Calculated properties

compound  space group  theory  highest polar longitudinal frequency [cm-1]
MgCl2·H2O  Pnma, orthorhombic  r²SCAN and r²SCAN+rVV10  3668
TbCsS2  P63/mmc, hexagonal  r²SCAN and r²SCAN+rVV10  292
CoCaAs2O7  P21/c, monoclinic  r²SCAN+U and HSE06  949
tin(IV) sulfide  R-3m, rhombohedral  r²SCAN and r²SCAN+rVV10  359